Simulation summary

TASK run on inverse Heusler Ti2CoSi, on the lattice of Ti2CoGa finished: largest local magnetic moment (spin contribution) = 1.668 μB